Crystal, Symmetry, System, Theory, Remark, Result
a-InGaZnO (In:Ga:Zn = 5:1:3), -, "In atom (bonded to 6 O at 2.09 to 2.23 Å), defect-free, quenched sample 3", r2SCAN, "such values missed their lab check, which had only other elements; a learned potential made the glass", quadrupole coupling constant C_Q of ¹¹⁵In 151 MHz; asymmetry parameter η of the electric field gradient tensor 0.84
tantalum trialuminide, No. 139, "jump of one host Ta atom into a neighboring Ta vacancy, 3.84 Å jump with fractional vector 0, -1, 0, D022 structure", LAK + a wind-force scattering model, "the same calculation in r2SCAN missed its lab check; the scattering model may not suit this case; may be far off, as the crystal has few carriers; another atom leaves its site on the way; its sign is often wrong in transition metals", "K (= Z*_w·ρ, j ∥ jump direction, negative along the electron flow) -572 μΩ-cm"